{"compound": "ErOCl", "space_group": "R-3m", "method": "r2SCAN+rVV10", "density ρ [g/cm^3]": 6.54}
{"compound": "NbBeH", "space_group": "Cmcm", "method": "r²SCAN", "r2SCAN plasma frequency [eV]": 3.19, "phonon contribution to the resistivity at 77 K (Ziman formula, r2SCAN meta-GGA) [μΩ-cm]": 1.44, "phonon-limited temperature coefficient of resistivity α (r2SCAN, 300 K) [% per K]": 0.431, "τ_Drude (300 K, r2SCAN) [fs]": 32.4, "r2SCAN electrical resistivity anisotropy ratio (max/min)": 1.92, "r2SCAN electron-phonon resistivity at room temperature in the lowest-resistivity direction [μΩ-cm]": 10.79}
{"compound": "TlHCO2 (thallium(I) formate)", "space_group": "Pnna", "method": "r²SCAN", "electronic part of the relative permittivity (εel)": 3.29, "frequency of the lowest-lying optic mode at the zone centre [1/cm]": 23, "max. Gamma-point phonon frequency (incl. LO/TO splitting) [1/cm]": 2932}
{"compound": "NaBa3SnSb", "space_group": "Pmn21", "system": "gap: G0W0, wavelength: 1064, thickness: 500", "method": "r2SCAN+rVV10", "calculated Kane energy EP of the lowest direct interband transition [eV]": 0.99}
{"compound": "β-bismuth trioxide", "method": "HSE06", "calculated energy band gap [eV]": 2.5, "expt.": "band gap = 2.58 eV (β, tetragonal)"}
{"compound": "Li2MgH4", "space_group": "I4/mmm", "method": "r2SCAN+rVV10", "enthalpy of formation [eV per atom]": -0.4}
{"compound": "LiSc2Cd4Al", "space_group": "P4/mmm", "method": "r²SCAN", "r2SCAN electron-phonon resistivity at room temperature in the lowest-resistivity direction [μΩ-cm]": 14.24, "r2SCAN electrical resistivity anisotropy ratio (max/min)": 1.21, "phonon contribution to the resistivity at 77 K (Ziman formula, r2SCAN meta-GGA) [μΩ-cm]": 2.99, "phonon-limited temperature coefficient of resistivity α (r2SCAN, 300 K) [% per K]": 0.355, "τ_Drude (300 K, r2SCAN) [fs]": 13.8, "r2SCAN plasma frequency [eV]": 4.69}
{"compound": "Ru3RhB6", "space_group": "P-6m2", "system": "compare: mixture", "method": "PBE against the same mixture", "E(compound) − E(competing-phase mixture) in DFT-PBE [meV atom⁻¹]": 37}
{"compound": "Ca2BN2(N3)", "space_group": "C2/m", "method": "r²SCAN", "remark": "without LO-TO splitting", "highest phonon wavenumber at q = 0 (without LO–TO splitting) [1/cm]": 2150}
{"compound": "Te7O12F4", "space_group": "P1", "method": "r2SCAN+rVV10", "frequency of the lowest-lying optic mode at the zone centre [1/cm]": 33, "max. Gamma-point phonon frequency (incl. LO/TO splitting) [1/cm]": 843, "lowest principal value of static εr": 9.86}
{"compound": "perovskite lanthanum lutetium oxide", "method": "r²SCAN", "remark": "without LO-TO splitting", "highest phonon wavenumber at q = 0 (without LO–TO splitting) [1/cm]": 633}
{"compound": "Zr2PtN", "space_group": "Cmcm", "method": "r²SCAN", "cell volume per atom [Å³ per atom]": 15}